Simulation summary

HSE06 predicts that the carbon interstitial in α-Al₂O₃ (charge +3, spin 1/2, about C1 symmetry, nucleus: Al with 6 O at 1.75 to 2.17 Å, 2.43 Å from the atom with the most spin) (remark: a lower, rearranged state exists) has a quadrupole coupling eQVzz/h of ²⁷Al of 4.20 MHz, a field-gradient asymmetry η of 0.86, a net spin on the atom (in its Voronoi cell) of 0.006 electrons, a net s spin on the atom (in its PAW sphere) of 0.002 electrons and a net p spin on the atom (in its PAW sphere) of 0.002 electrons.